First-principles data

We ran r2SCAN on the (110) Co2PdNi2 surface (I4/mmm) (7.2 Å film) and found that its surface energy is 2.09 J/m2.
We ran OFR2 on a neutral native Ta interstitial (Ta_i) in HfZrTaS6 (P312) (27-atom cell, from the pure elements) (remark: doubtful: it includes the strain energy of another functional's geometry) and found that its defect formation energy is -0.38 eV.
We ran optB86b-vdW on Ba substituting for Sr (18-fold site) in Sr5InAl8 (R-3m) (1 in 20) and found that its density of states within about 0.4 eV of the Fermi level is 0.472 states/eV per atom.
We ran HISS on a slab model of the (001) surface of AuBiO2 (about 12 Å thick (on the ordered crystal's own axes), with Y for the outermost Bi) and found that its theoretical smallest direct gap is 3.537 eV.
We ran HSE06 on a neutral missing P atom (V_P) (next to 2 Al and 2 In) in ordered In0.2Al0.8P0.4As0.6 (Cm) (30-atom cell, from the pure elements) (remark: doubtful: it includes the strain energy of another functional's geometry) and found that its defect formation energy is 3.74 eV.
When the (001) CsAuSe3 surface (C2/c) (3.5 Å film) is calculated with HISS+SOC, the ionization energy is 5.67 eV.
When Ce2YCd9 (Immm) is calculated with PBEsol+SOC, the net moment is 0.15 μB/atom.
We ran r2SCAN on a neutral missing Te atom (V_Te) in a sheet of GeTiTe3 (30-atom cell, from the pure elements) (remark: doubtful: the cells may be in different spin or electronic states, so their differences needn't come from the stated change) and found that its defect formation energy is 0.79 eV.
When the (11-20) Ti2Ru4PtAl3 surface (R3m) (4.3 Å film) is calculated with vdW-DF2, the density of states within about 0.2 eV of the Fermi level is 0.800 states/eV per atom.
When a neutral Se vacancy (site 4 of 4) in a sheet of WV3Se8 (36-atom cell) is calculated with v2-sregTM, the density of states within about 0.4 eV of the Fermi level is 0.430 states/eV per atom, the spin polarisation near the Fermi level is -7.48 %, the net spin moment of the cell is 3.873 μB and the largest spin moment on one atom is 0.655 μB.
We ran HSE06+D3 on a nanosheet of SiBiTe3 (R-3) (2 layers) and found that its ionization energy is 5.47 eV.
When Sb3AsTe3 (Pm) is calculated with rev-vdW-DF2, the volume is 30.6 Å³/atom.
When Be2Si2AsP3 (C2) is calculated with PBEsol, the bulk modulus is 94 GPa.
When the (11-20) AgAuPdSn surface (P3m1) (4.6 Å film) is calculated with r2SCAN+D3(BJ)+SOC, the work function is 4.66 eV.
We ran r2SCAN+rVV10 on MgCN2 (I-42d) and found that its theoretical widest gap near the Fermi level is 4.569 eV and its theoretical gap between filled and empty levels is 4.569 eV.
We ran HSE06 on ordered B2CSe0.25S0.75 (C2) and found that its density is 3.590 g/cm³, its mean distance to the nearest neighbour is 1.725 Å, its lattice constant a is 5.899 Å, its lattice constant b is 8.235 Å, its lattice constant c is 5.898 Å and its β of the conventional cell is 90.00 °.
When the (100) surface of BaAgSn (P4/nmm) (7.3 Å film) is calculated with r2SCAN, the work function is 2.84 eV.
We ran SevenNet-l3i5 (machine-learned potential) on Hf3RhCo2 (P4/mmm) and found that its elastic constant C44 is 6.33 GPa, its Poisson's ratio (Hill average) is 0.457, its longitudinal speed of sound in a polycrystal is 3.824 km/s, its transverse speed of sound in a polycrystal is 1.080 km/s and its elastic Debye temperature is 144.4 K.
We ran r2SCAN on the (010) ordered Sr0.5Ca0.5Ga surface (Amm2) (8.2 Å film) (remark: doubtful: it includes the strain energy of another functional's geometry) and found that its surface energy is 0.71 J/m2.
We ran PBEsol on Ni7PtSi4 (I-42m) and found that its energy of formation is -0.47 eV/atom.
We ran r2SCAN+D3(BJ)-ATM on Sc2Se3 (P2_1/m) and found that its theoretical band gap is 1.25 eV. Experimentally, Sc2Se3 (Fddd) has a band gap of 2.13 eV.
When InBi2Te4 (R-3m) is calculated with LDA, the density of states within about 0.4 eV of the Fermi level is 0.336 states/eV per atom.
When the (010) Au4CuGa2 surface (Pbam) (12.0 Å film) is calculated with HSE06, the density of states within about 0.2 eV of the Fermi level is 0.314 states/eV per atom.
We ran WC on alpha′-Ag3In (Pm-3m) and found that its density of states within about 0.2 eV of the Fermi level is 0.295 states/eV per atom and its mean Fermi velocity is 12.57 10⁵ m/s.
When the (010) Ag2Cu7Al3 surface (Imm2) (5.5 Å film) is calculated with r2SCAN, the density of states within about 0.2 eV of the Fermi level is 0.354 states/eV per atom.
We ran r2SCAN on CdGeAsP (I2_12_12_1) and found that its volume is 23.8 Å³/atom.
We ran HSE06+D3(BJ) on a neutral Zr-on-Hf antisite (site 3 of 3) in Hf3ZrS6Se2 (P3m1) (36-atom cell, from the pure elements) (remark: doubtful: it includes the strain energy of another functional's geometry) and found that its defect formation energy is 0.04 eV.
When ordered In0.1Ga0.1Al0.8As0.4Sb0.6 (Pm) is calculated with M05-2X, the theoretical band gap is 2.65 eV.
When the (10-10) Fe7GaAl4 surface (P-3m1) (3.5 Å film) is calculated with PBEsol, the surface energy is 2.47 J/m2.
When ordered Sr3As0.5P1.5 (Cm) is calculated with N12, the theoretical band gap is 0.56 eV.
When a Cd atom occupying a Ga lattice site (Cd_Ga) in Ca3GaO (Pm-3m) (1 in 8) is calculated with r2SCAN-L (remark: doubtful: it includes the strain energy of another functional's geometry), the substitution energy is 0.75 eV.
When MnNiSn (F-43m) is calculated with HSE06, the density of states within about 0.2 eV of the Fermi level is 0.473 states/eV per atom, the spin polarisation near the Fermi level is -21.11 % and the largest spin moment on one atom is 4.234 μB.